Task: estimate the HSE06 on r2SCAN geometries result for an In atom (bonded to 6 O at 2.12 to 2.59 Å) in InGaZnO4 with an amorphous structure (defect-free, melt-quenched sample 7) (remark: such values missed their lab check, which had only other elements; a learned potential made the glass).
Answer: quadrupole coupling C_Q of ¹¹⁵In -199 MHz